Task: estimate the r²SCAN result for Lu6FeGe2 (P-62m).
Answer: mass density 9.98 g/cm^3, decomposition energy ΔE<sub>d</sub> (compound minus competing phases) 45 meV/atom and crystal binding energy relative to isolated atoms 4.75 eV atom⁻¹

Q: What does r²SCAN give for BiIMnSe<sub>2</sub> (C2/m, No. 12)?
A: The mass density is 6.47 g/cm^3, the decomposition energy ΔE<sub>d</sub> (compound minus competing phases) is 11 meV/atom and the crystal binding energy relative to isolated atoms is 3.02 eV atom⁻¹.

Q: What does GGA-PBE give for Cr2RhPt5 (I4/mmm)?
A: The mass density is 16.64 g/cm^3, the decomposition energy ΔE<sub>d</sub> (compound minus competing phases) is -4 meV/atom, the crystal binding energy relative to isolated atoms is 5.44 eV atom⁻¹ and the density of states at the Fermi energy is 1.28 per eV per atom.

Task: estimate the r²SCAN+U result for BO<sub>4</sub>U (I4<sub>1</sub>/amd, No. 141).
Answer: mass density 8.09 g/cm^3 and decomposition energy ΔE<sub>d</sub> (compound minus competing phases) 66 meV/atom

Q: What does GGA-PBE give for wolframite InTaO4 (P2/c)?
A: The mass density is 7.98 g/cm^3, the decomposition energy ΔE<sub>d</sub> (compound minus competing phases) is -34 meV/atom and the crystal binding energy relative to isolated atoms is 6.16 eV atom⁻¹.

Task: estimate the r²SCAN+rVV10 result for Au3TeBr (P21/m).
Answer: mass density 9.66 g/cm^3 and crystal binding energy relative to isolated atoms 3.08 eV atom⁻¹

Q: What does HSE give for cubic perovskite SrTaO3 (Pm-3m)?
A: The mass density is 8.06 g/cm^3 and the decomposition energy ΔE<sub>d</sub> (compound minus competing phases) is 108 meV/atom.

Task: estimate the r²SCAN result for BaVN2 (P4/nmm).
Answer: mass density 5.80 g/cm^3

Task: estimate the r²SCAN result for FeHfO3 (Cmcm).
Answer: mass density 9.13 g/cm^3, decomposition energy ΔE<sub>d</sub> (compound minus competing phases) 124 meV/atom and crystal binding energy relative to isolated atoms 6.64 eV atom⁻¹

Task: estimate the r²SCAN+rVV10 result for AuO<sub>6</sub>SeY (P-1, No. 2).
Answer: mass density 6.09 g/cm^3, decomposition energy ΔE<sub>d</sub> (compound minus competing phases) 64 meV/atom and crystal binding energy relative to isolated atoms 4.57 eV atom⁻¹

Q: What does r²SCAN+U give for CrNaO<sub>6</sub>Tc<sub>2</sub> (R3, No. 146)?
A: The mass density is 5.61 g/cm^3.

In experiments on O3SrZr (Pnma), the density is 5.45 g/cm³.
Q: What does r²SCAN give for orthorhombic O<sub>3</sub>SrZr (Pnma, No. 62)?
A: The mass density is 5.42 g/cm^3, the decomposition energy ΔE<sub>d</sub> (compound minus competing phases) is -38 meV/atom and the crystal binding energy relative to isolated atoms is 6.79 eV atom⁻¹.

Q: What does GGA-PBE give for GdCuZn (Pnma)?
A: The mass density is 8.18 g/cm^3, the decomposition energy ΔE<sub>d</sub> (compound minus competing phases) is -7 meV/atom, the crystal binding energy relative to isolated atoms is 3.10 eV atom⁻¹ and the density of states at the Fermi energy is 0.61 per eV per atom.

Q: What does r²SCAN give for C<sub>2</sub>La<sub>2</sub>N<sub>4</sub>O (C2/m, No. 12)?
A: The mass density is 4.35 g/cm^3 and the crystal binding energy relative to isolated atoms is 6.41 eV atom⁻¹.

Task: estimate the r²SCAN+rVV10 result for CuS<sub>2</sub>Sm (P2<sub>1</sub>/c, No. 14).
Answer: mass density 6.06 g/cm^3 and decomposition energy ΔE<sub>d</sub> (compound minus competing phases) -37 meV/atom

Task: estimate the r²SCAN result for Co<sub>4</sub>Cr<sub>16</sub>O<sub>39</sub> (Pmm2, No. 25).
Answer: mass density 5.04 g/cm^3, decomposition energy ΔE<sub>d</sub> (compound minus competing phases) 42 meV/atom, crystal binding energy relative to isolated atoms 5.11 eV atom⁻¹ and density of states at the Fermi energy 0.18 per eV per atom

Q: What does r²SCAN give for CaZnO2 (R-3m)?
A: The mass density is 4.95 g/cm^3 and the decomposition energy ΔE<sub>d</sub> (compound minus competing phases) is 100 meV/atom.

Q: What does r²SCAN give for In<sub>2</sub>LaPt (Cmcm, No. 63)?
A: The mass density is 9.84 g/cm^3, the decomposition energy ΔE<sub>d</sub> (compound minus competing phases) is 4 meV/atom, the crystal binding energy relative to isolated atoms is 4.50 eV atom⁻¹ and the density of states at the Fermi energy is 0.67 per eV per atom.

In the lab, Cl3Fe (R-3) shows a density of 2.904 g/cm³ (molysite).
Task: estimate the r²SCAN+U result for molysite (Cl<sub>3</sub>Fe) (R-3, No. 148).
Answer: mass density 2.72 g/cm^3 and decomposition energy ΔE<sub>d</sub> (compound minus competing phases) -82 meV/atom

Q: What does GGA-PBE give for BaIn2P2 (P63/mmc)?
A: The mass density is 4.98 g/cm^3, the decomposition energy ΔE<sub>d</sub> (compound minus competing phases) is -20 meV/atom, the crystal binding energy relative to isolated atoms is 3.30 eV atom⁻¹ and the density of states at the Fermi energy is 0.00 per eV per atom.

Q: What does r²SCAN give for CsF<sub>6</sub>MnTc (Imma, No. 74)?
A: The mass density is 4.36 g/cm^3, the decomposition energy ΔE<sub>d</sub> (compound minus competing phases) is 102 meV/atom and the crystal binding energy relative to isolated atoms is 4.37 eV atom⁻¹.

Q: What does r²SCAN+rVV10 give for Ag<sub>2</sub>BrI (P4/mmm, No. 123)?
A: The mass density is 6.79 g/cm^3, the decomposition energy ΔE<sub>d</sub> (compound minus competing phases) is 14 meV/atom and the crystal binding energy relative to isolated atoms is 2.66 eV atom⁻¹.

Q: What does GGA-PBE give for TbNiH3 (Cmcm)?
A: The mass density is 7.73 g/cm^3, the decomposition energy ΔE<sub>d</sub> (compound minus competing phases) is -11 meV/atom and the density of states at the Fermi energy is 0.42 per eV per atom.

Q: What does r²SCAN+rVV10 give for ScAlSe3 (R3m)?
A: The mass density is 4.20 g/cm^3, the decomposition energy ΔE<sub>d</sub> (compound minus competing phases) is 28 meV/atom and the crystal binding energy relative to isolated atoms is 4.68 eV atom⁻¹.

Task: estimate the r²SCAN+rVV10 result for HOSY (P2<sub>1</sub>/m, No. 11).
Answer: mass density 3.74 g/cm^3, decomposition energy ΔE<sub>d</sub> (compound minus competing phases) -11 meV/atom and crystal binding energy relative to isolated atoms 5.46 eV atom⁻¹

Q: What does r²SCAN give for Mo<sub>3</sub>O<sub>8</sub>W (P1, No. 1)?
A: The mass density is 7.55 g/cm^3, the decomposition energy ΔE<sub>d</sub> (compound minus competing phases) is -11 meV/atom, the crystal binding energy relative to isolated atoms is 6.08 eV atom⁻¹ and the density of states at the Fermi energy is 0.17 per eV per atom.

Task: estimate the GGA-PBE result for B<sub>6</sub>Mo<sub>2</sub>Ta (P6/mmm, No. 191).
Answer: mass density 9.02 g/cm^3, decomposition energy ΔE<sub>d</sub> (compound minus competing phases) 96 meV/atom, crystal binding energy relative to isolated atoms 6.89 eV atom⁻¹ and density of states at the Fermi energy 0.42 per eV per atom

In experiments on UAl2 (Fd-3m), the density is 8.26 g/cm³.
Q: What does r²SCAN give for UAl2 (Fd-3m)?
A: The mass density is 8.20 g/cm^3, the decomposition energy ΔE<sub>d</sub> (compound minus competing phases) is 9 meV/atom, the crystal binding energy relative to isolated atoms is 4.49 eV atom⁻¹ and the density of states at the Fermi energy is 0.87 per eV per atom.

Q: What does r²SCAN give for AsPaRh (P6<sub>3</sub>/mmc, No. 194)?
A: The mass density is 11.52 g/cm^3, the decomposition energy ΔE<sub>d</sub> (compound minus competing phases) is 54 meV/atom, the crystal binding energy relative to isolated atoms is 5.94 eV atom⁻¹ and the density of states at the Fermi energy is 0.65 per eV per atom.

Q: What does GGA-PBE give for TlAg5Se3 (Cmcm)?
A: The mass density is 7.79 g/cm^3, the decomposition energy ΔE<sub>d</sub> (compound minus competing phases) is 29 meV/atom and the crystal binding energy relative to isolated atoms is 2.62 eV atom⁻¹.

Task: estimate the GGA-PBE result for Eu2O2H (R3m).
Answer: mass density 7.15 g/cm^3, decomposition energy ΔE<sub>d</sub> (compound minus competing phases) 58 meV/atom, crystal binding energy relative to isolated atoms 4.65 eV atom⁻¹ and density of states at the Fermi energy 0.51 per eV per atom

In the lab, FeS (phase not stated) shows a cohesive energy of 792 kJ/mol (heats of formation). In the lab, FeS (troilite, P-62c) shows a density of 4.83 g/cm³ (at STP).
Q: What does r²SCAN give for FeS (P4<sub>2</sub>/mmc, No. 131)?
A: The mass density is 4.04 g/cm^3 and the crystal binding energy relative to isolated atoms is 4.28 eV atom⁻¹.